Computed values

Q: What does r2SCAN+U+rVV10 give for monoclinic CsZnTiCl6 in C2, monoclinic?
A: The electron occupation of the 5p subshell per cesium atom is 6.0, the mean energy of the filled cesium 5p states measured from the valence band edge is -7.52 eV, the electron occupation of the 3d subshell per zinc atom is 10, the mean energy of the filled zinc 3d states measured from the valence band edge is -6.22 eV, the electron occupation of the 3d subshell per titanium atom is 2.4 and the mean energy of the filled titanium 3d states measured from the valence band edge is -2.40 eV.

Task: estimate the DFT (r2SCAN) result for tetragonal LaYMg in I4mm, tetragonal.
Answer: real part of the dielectric function at 633 nm -4.7 and optical dielectric constant (imaginary part, 633 nm) 22

Q: What does DFT (r2SCAN) give for tetragonal Co3NiRh4 in I4/mmm, tetragonal?
A: The magnetic moment per atom is 1.39 μB/atom.

Q: What does DFT (r2SCAN) give for 155Gd Mössbauer spectroscopy of tetragonal GdBiCu2O2S2 in P4mm, tetragonal?
A: The gadolinium isomer shift δIS (rel. to source in SmPd3 matrix) is 0.53 mm/s, the electric quadrupole interaction parameter eQV_zz for gadolinium is 3.13 mm/s, the EFG Vzz (Gd) is 7.12 ×10²¹ V/m² and the electric field gradient asymmetry η at the gadolinium nucleus is 0.00.

Q: What does DFT (r2SCAN) give for BaIr2Al2 in P4/nmm?
A: The interband part of Im ε(ω) at a photon energy of 3 eV is 15 and the interband part of Im ε(ω) at a photon energy of 5 eV is 5.1.

Task: estimate the r2SCAN+U result for Fe2ScTiO6 in R3.
Answer: magnetization 0.11 T

Q: What does DFT (r2SCAN) give for ScOs3B4 in Cmcm?
A: The interband part of Im ε(ω) at a photon energy of 0.5 eV is 1.7, the interband part of Im ε(ω) at a photon energy of 0.75 eV is 3.2, the interband part of Im ε(ω) at a photon energy of 1 eV is 4.8, the interband part of Im ε(ω) at a photon energy of 1.25 eV is 9.8, the interband part of Im ε(ω) at a photon energy of 1.5 eV is 11 and the interband part of Im ε(ω) at a photon energy of 2 eV is 15.

Task: estimate the DFT (r2SCAN) result for L12 Ti3Hg.
Answer: electron occupation of the 3d subshell per titanium atom 3.0, centre of gravity of the occupied Ti 3d states with respect to the Fermi energy -1.23 eV, electron occupation of the 5d subshell per mercury atom 9.8 and centre of gravity of the occupied Hg 5d states with respect to the Fermi energy -7.76 eV